MACE-MPA-0+D3(BJ) (machine-learned potential) run on NdHI2 [R3m] (remark: not the ground state) finished: elastic constant C44 = 5.24 GPa, Poisson's ratio (Hill average) = 0.212
hybrid DFT (HSE06) run on orthorhombic Ca2SiTe4 [No. 65] finished: density of states within about 0.4 eV of the Fermi level = 0.119 states/eV per atom
DFT (r2SCAN) run on tetragonal calcium platinum aluminum silicide (CaPt2AlSi) [No. 129] finished: lowest optical phonon at the zone centre (negative if imaginary) = 59.36 cm⁻¹
DFT (r2SCAN) run on monoclinic Mn2VZrHf2Si4 [No. 8] (remark: doubtful: the average over energy may be far from the value at the Fermi level itself, and can even change the other way) finished: density of states within about 0.2 eV of the Fermi level = 0.625 states/eV per atom
DFT (PBEsol) run on orthorhombic Hf4Fe3Rh intermetallic [No. 47] finished: net moment = 0.10 μB per atom
optB88-vdW run on trigonal hafnium tantalum bismuth arsenide (Hf3TaBi2As2) [No. 156], on the lattice of Hf3ZrBi2As2 finished: theoretical band gap = 0.00 eV
MACE-MPA-0 (machine-learned potential) run on orthorhombic Pt4NiAl2Co3 intermetallic [No. 38] finished: volume = 13.5 Å³ per atom
DFT (r2SCAN) run on Mg2BeCd3S6 [P3m1] finished: volume = 22.7 Å³ per atom
DFT (r2SCAN) run on Ga2SeTe2 [Imm2], +2.25% uniaxial strain along [100], other dimensions held finished: mean electron mass = 0.16 electron masses
HISS run on MnRu2As [P4/mmm], spins up-up-down finished: net moment = 0.32 μB per atom
vdW-DF-cx run on tetragonal BaMgAg2Al intermetallic [No. 119], +1% uniaxial strain along [110], other dimensions held finished: density of states within about 0.2 eV of the Fermi level = 0.551 states/eV per atom
DFT (r2SCAN) run on orthorhombic vanadium oxide (V4O9) [No. 62], +1.5% uniaxial strain along [010] finished: spin polarisation near the Fermi level = 94.07 %, largest spin moment on one atom = 0.989 μB, energy relative to the unstrained cell = 2.231 meV/atom, uniaxial stress, positive in tension = 4.173 GPa
ωB97X run on tetragonal AuCs5O2Te [No. 123], -1.5% uniaxial strain along [001] finished: onset of strong absorption (10 per μm) = 7.374 eV, reflectance at 589 nm = 5.943 %, refractive index at 589 nm = 1.645, extinction coefficient at 589 nm = 0.000, refractive index at 193 nm = 1.901, extinction coefficient at 193 nm = 0.001
DFT (PBEsol) run on trigonal cesium mercury indium chloride (CsHgInCl6) [No. 149] finished: shear modulus (Hill average) = 4.98 GPa, Young's modulus (Hill average) = 13.54 GPa, elastic constant C11 = 28.74 GPa, elastic constant C12 = 17.35 GPa, elastic constant C13 = 11.23 GPa
DFT (PBEsol) run on La3Cu2 [I4/mmm] finished: theoretical band gap = 0.00 eV
hybrid DFT (HSE06) run on orthorhombic BaCuO2 (barium cuprate) [No. 65] finished: volume = 15.2 Å³ per atom